We ran r²SCAN+rVV10 on a top Si atom (originally bonded to 3 O and 1 F) carrying 1 acac (the surface has 1 F fewer) on α-cristobalite SiO2(101) with 4.9 F per nm² (1.63 nm² cell) and found that its net Bader charge on the Si atom is 3.37 e, its total ligand charge from Bader analysis is -0.80 e, its Si atom outward displacement is 0.20 Å, its minimum Si-surface bond length is 1.64 Å and its CN of Si to the surface (remaining bonds, excluding ligands) is 3.